{"formula": "LaPd2In4", "sg": "Pnma, orthorhombic", "xc": "r2SCAN", "La 5d electron count per atom (filled states)": 2.3, "band center ε_5d − EF of occupied La states [eV]": -2.33, "La 4f electron count per atom (filled states)": 0.2, "band center ε_4f − EF of occupied La states [eV]": -1.50, "Pd 4d electron count per atom (filled states)": 9.3, "band center ε_4d − EF of occupied Pd states [eV]": -3.20}
{"formula": "La2Ni3Si2", "sg": "P21/c, monoclinic", "xc": "r2SCAN", "minimum Ni–Si interatomic distance [Å]": 2.29, "minimum La–Ni interatomic distance [Å]": 2.83}
{"formula": "C22H44N2O4", "sg": "P-1, triclinic", "xc": "r²SCAN+rVV10", "stiffness matrix element C24 [GPa]": -16.2, "stiffness matrix element C25 [GPa]": -7.7, "stiffness matrix element C26 [GPa]": 4.9, "stiffness matrix element C34 [GPa]": -13.0, "stiffness matrix element C35 [GPa]": -5.4, "stiffness matrix element C36 [GPa]": 7.1}
{"formula": "C34H32N4O8Zn2", "sg": "P-1", "xc": "r²SCAN+rVV10", "mean Bader atomic volume of nitrogen [Å3]": 12.6, "mean Bader atomic volume of hydrogen [Å3]": 6.5, "mean Bader atomic volume of zinc [Å3]": 9.4, "mean Bader atomic volume of carbon [Å3]": 9.1, "mean Bader atomic volume of oxygen [Å3]": 15.9}
{"formula": "Pt2InSe3", "sg": "P-3m1, trigonal", "xc": "r2SCAN", "R at λ = 450 nm [%]": 46, "R at λ = 550 nm [%]": 45, "R at λ = 633 nm [%]": 44, "R at λ = 650 nm [%]": 45}
{"formula": "Ca6N2Se3", "sg": "R-3c, rhombohedral", "xc": "r2SCAN", "effective mass of conduction electrons within the a–b plane [mₑ]": 0.29, "electron effective mass along the c axis [mₑ]": 0.43}
{"formula": "SrZn2GaAl", "sg": "I4mm, tetragonal", "xc": "r2SCAN", "Zn 3d electron count per atom (filled states)": 10, "band center ε_3d − EF of occupied Zn states [eV]": -7.41, "Ga 4s electron count per atom (filled states)": 1.5, "band center ε_4s − EF of occupied Ga states [eV]": -6.37, "Ga 4p electron count per atom (filled states)": 3.2, "band center ε_4p − EF of occupied Ga states [eV]": -2.28}
{"formula": "Ta6WRh", "sg": "Pm-3, cubic", "xc": "r2SCAN", "incompressibility [GPa]": 233}
{"formula": "Ba2Pd6BAs", "sg": "R-3m, rhombohedral", "xc": "r2SCAN", "remark": "metallic, and in good metals electrons carry most of the heat", "B/G ratio": 3.77, "longitudinal speed of sound [km/s]": 3.91, "sound velocity vT (shear mode) [km/s]": 1.73, "Debye velocity [km/s]": 1.95, "θD [K]": 216, "κL,min [W/(m K)]": 0.56}
{"formula": "Na3Li4Sn2", "sg": "P-3m1, trigonal", "xc": "r2SCAN", "real permittivity ε′ at 633 nm": -2.0, "imaginary dielectric function ε2(633 nm)": 9.1}
{"formula": "YZnNpO6", "sg": "P-31c, trigonal", "xc": "r2SCAN", "electric field gradient Vzz at Y [×10²¹ V/m²]": -1.84, "Y quadrupolar asymmetry parameter ηQ": 0.00, "electric field gradient Vzz at Zn [×10²¹ V/m²]": 1.50, "Zn quadrupolar asymmetry parameter ηQ": 0.00, "size of the Zn NMR quadrupolar coupling CQ [MHz]": 4.43, "max. NQR freq. (Zn) [MHz]": 1.33}
{"formula": "Mg3TiPd12", "sg": "P4/mmm, tetragonal", "xc": "r2SCAN", "first-neighbor distance r(Pd–Pd) [Å]": 2.72, "minimum Ti–Pd interatomic distance [Å]": 2.72, "minimum Mg–Pd interatomic distance [Å]": 2.77}
{"formula": "C9H13CuIN9S3", "sg": "P-1, triclinic", "xc": "r²SCAN+rVV10", "mean Bader atomic volume of copper [Å3]": 14.1, "mean Bader atomic volume of carbon [Å3]": 8.4, "mean Bader atomic volume of nitrogen [Å3]": 12.5, "mean Bader atomic volume of hydrogen [Å3]": 5.9, "mean Bader atomic volume of sulfur [Å3]": 25.8, "mean Bader atomic volume of iodine [Å3]": 56.1}
{"formula": "RbK2TaSe4", "sg": "I-42m", "xc": "r²SCAN+rVV10", "DOS effective mass md* of the conduction band [mₑ]": 1.2, "Nc at room temperature [cm^-3]": 3.2e+19, "energy separation to the next conduction band [eV]": 0.01, "effective hole mass [mₑ]": 1.3, "density-of-states mass md* for holes [mₑ]": 1.3, "effective density of states for holes at room temperature [cm^-3]": 3.7e+19}
{"formula": "TiNiRhGa", "sg": "I-4m2, tetragonal", "xc": "r2SCAN", "Ga 4s electron count per atom (filled states)": 1.2, "band center ε_4s − EF of occupied Ga states [eV]": -7.73, "Ga 4p electron count per atom (filled states)": 2.6, "band center ε_4p − EF of occupied Ga states [eV]": -3.82}
{"formula": "La5Pb3Sb", "sg": "P63/mcm, hexagonal", "xc": "r2SCAN", "plasma energy ħω_p [eV]": 0.75, "root mean square (RMS) electron velocity on the Fermi surface [×10⁵ m/s]": 1.73, "product of electrical resistivity ρ and carrier mean free path λ [×10⁻¹⁶ Ω m²]": 166, "min. plasma freq. [eV]": 0.66, "maximum plasma energy ħω_p [eV]": 0.90, "best-axis ρλ [×10⁻¹⁶ Ω m²]": 130}